Within DFT (r2SCAN), the Au<sub>Pt</sub> defect in cubic CaLaPt<sub>4</sub> in F-43m (1 in 16) is found to have a unit-cell parameter a of 7.759 Å, an average distance from the dopant site to its 6 nearest neighbors of 2.760 Å and a volume change per atom of 0.677 %.
Within DFT (r2SCAN), Ag2Zn8Ga in C2/m is found to have a unit-cell parameter a of 13.71 Å, a lattice parameter b of 3.796 Å, a cell length c of 6.533 Å, a crystallographic density D<sub>x</sub> of 8.049 g/cm3, a mean distance to the closest neighbouring atom of 2.617 Å and an angle between the a and c axes of the conventional cell of 101.2 deg.
The Sb<sub>Rh</sub> defect in L12 VRh<sub>3</sub> (1 in 24) was studied in DFT (r2SCAN), where its unit-cell parameter a equals 3.793 Å, its average distance from the dopant site to its 12 nearest neighbors equals 2.756 Å and its volume change per atom equals 1.561 %.
YAlGeO5 in Pbam was studied in DFT (r2SCAN), where its unit-cell parameter a equals 7.242 Å, its lattice parameter b equals 8.335 Å and its cell length c equals 5.611 Å.
The Rh<sub>Nb</sub> defect in Cr3Si-type triniobium aluminide (1 in 24) was studied in DFT (r2SCAN), where its unit-cell parameter a equals 5.164 Å, its average distance from the dopant site to its 14 nearest neighbors equals 2.990 Å and its volume change per atom equals -1.065 %.
Within DFT (r2SCAN), YRhNiB2C in I-4m2 is found to have a unit-cell parameter a of 3.609 Å, a cell length c of 10.55 Å, a crystallographic density D<sub>x</sub> of 6.866 g/cm3, a mean distance to the closest neighbouring atom of 1.887 Å and a shortest interatomic distance d<sub>min</sub> of 1.502 Å.
The Si<sub>S</sub> defect in β-gallium(II) sulfide (1 in 16) was studied in r2SCAN+D3(BJ), where its unit-cell parameter a equals 3.629 Å, its cell length c equals 15.01 Å, its average distance from the dopant site to its 3 nearest neighbors equals 2.292 Å and its volume change per atom equals -0.520 %.
monoclinic Pd<sub>8</sub>Si<sub>2</sub>P in C2/m was studied in DFT (r2SCAN), where its unit-cell parameter a equals 14.68 Å, its lattice parameter b equals 4.021 Å, its cell length c equals 5.597 Å, its crystallographic density D<sub>x</sub> equals 9.873 g/cm3, its mean distance to the closest neighbouring atom equals 2.390 Å and its angle between the a and c axes of the conventional cell equals 107.1 deg.
Within DFT (r2SCAN), the Pb<sub>Si</sub> defect (site 1 of 4) in orthorhombic Si<sub>2</sub>CGe in Pmc2<sub>1</sub> (1 in 16) is found to have a unit-cell parameter a of 3.441 Å, a lattice parameter b of 6.190 Å, a cell length c of 11.61 Å, an average distance from the dopant site to its 2 nearest neighbors of 2.361 Å and a volume change per atom of 2.865 %.
triclinic Pb<sub>2</sub>Sn<sub>8</sub>Se<sub>5</sub>Te<sub>5</sub> in P1 was studied in DFT (r2SCAN), where its unit-cell parameter a equals 4.383 Å, its lattice parameter b equals 9.066 Å and its cell length c equals 15.85 Å.
The Ni<sub>Co</sub> defect (14-fold site) in monoclinic Co<sub>5</sub>Al<sub>6</sub> in C2/m (1 in 15) was studied in DFT (r2SCAN), where its unit-cell parameter a equals 6.858 Å, its lattice parameter b equals 11.98 Å, its cell length c equals 4.006 Å, its average distance from the dopant site to its 14 nearest neighbors equals 2.612 Å and its volume change per atom equals 0.139 %.
Within DFT (r2SCAN), the W<sub>Cr</sub> defect in cubic MoCr<sub>2</sub> in Fd-3m (1 in 16) is found to have a unit-cell parameter a of 6.800 Å, an average distance from the dopant site to its 6 nearest neighbors of 2.510 Å and a volume change per atom of 1.932 %.
tetragonal ordered La<sub>7</sub>In<sub>0.5</sub>Al<sub>0.5</sub> in P4/mmm was studied in DFT (r2SCAN), where its unit-cell parameter a equals 7.215 Å and its cell length c equals 10.54 Å.
The As<sub>Se</sub> defect (next to 3 Be and 1 Zn) in monoclinic Be<sub>2</sub>HgZnSe<sub>4</sub> in Cm (4.17% As) was studied in DFT (r2SCAN), where its unit-cell parameter a equals 13.19 Å, its lattice parameter b equals 3.863 Å, its cell length c equals 6.778 Å, its average distance from the dopant site to its 4 nearest neighbors equals 2.288 Å and its volume change per atom equals -0.467 %.
The Pt<sub>Ag</sub> defect in cubic Mo<sub>6</sub>CoAg in Pm-3 (1 in 4) was studied in DFT (PBEsol), where its unit-cell parameter a equals 4.909 Å, its average distance from the dopant site to its 12 nearest neighbors equals 2.752 Å and its volume change per atom equals -0.218 %.
Within hybrid DFT (HSE06), the Cr<sub>Si</sub> defect in pyrite-type SiN<sub>2</sub> (1 in 16) is found to have a unit-cell parameter a of 4.438 Å, an average distance from the dopant site to its 6 nearest neighbors of 1.950 Å and a volume change per atom of 1.153 %.
Within hybrid DFT (HSE06), vanadium on the molybdenum site in orthorhombic CaMo<sub>2</sub>O<sub>4</sub> in Imma (1 in 8) is found to have a unit-cell parameter a of 6.783 Å, a cell length c of 7.358 Å, an average distance from the dopant site to its 6 nearest neighbors of 2.049 Å and a volume change per atom of -0.597 %.
The Cr<sub>V</sub> defect in orthorhombic CaV<sub>2</sub>O<sub>5</sub> in Pmmn (1 in 8) was studied in DFT (r2SCAN) (remark: not the ground state), where its unit-cell parameter a equals 3.538 Å, its lattice parameter b equals 11.39 Å, its cell length c equals 4.955 Å, its ⟨d<sub>NN</sub>⟩ at the dopant site equals 1.686 Å and its volume change per atom equals -0.119 %.
The Sb<sub>Se</sub> defect (site 2 of 2) in monoclinic Ca<sub>5</sub>MnSe<sub>6</sub> in C2/m (1 in 18) was studied in DFT (r2SCAN), where its unit-cell parameter a equals 7.207 Å, its lattice parameter b equals 12.46 Å, its cell length c equals 7.211 Å, its average distance from the dopant site to its 6 nearest neighbors equals 3.025 Å and its volume change per atom equals 1.214 %.
The Ga<sub>Cu</sub> defect in tetragonal CoPtPdCu in P4mm (1 in 8) was studied in DFT (r2SCAN), where its unit-cell parameter a equals 2.730 Å, its cell length c equals 7.168 Å, its average distance from the dopant site to its 12 nearest neighbors equals 2.685 Å and its volume change per atom equals 0.484 %.
Within DFT (r2SCAN), LaZn3Ge in Fmm2 is found to have a unit-cell parameter a of 5.979 Å, a lattice parameter b of 5.988 Å, a cell length c of 10.77 Å, a crystallographic density D<sub>x</sub> of 7.026 g/cm3, a mean distance to the closest neighbouring atom of 2.645 Å and a mean Ge–neighbor distance (5 nearest neighbors) of 2.589 Å.
Within DFT (r2SCAN), orthorhombic La<sub>3</sub>Ga<sub>3</sub>Ge in Imm2 is found to have a unit-cell parameter a of 4.220 Å, a lattice parameter b of 4.533 Å and a cell length c of 19.08 Å.
Within DFT (r2SCAN), the Sb<sub>Te</sub> defect (next to 1 Ag and 3 Ga) in rhombohedral AgGaTe<sub>2</sub> (silver gallium telluride) in R3m (1 in 14) is found to have a unit-cell parameter a of 4.433 Å, a cell length c of 21.87 Å, an average distance from the dopant site to its 4 nearest neighbors of 2.703 Å and a volume change per atom of -0.916 %.
Within DFT (r2SCAN), hexagonal PtAg<sub>15</sub> in P-6m2 is found to have a unit-cell parameter a of 5.786 Å and a cell length c of 9.473 Å.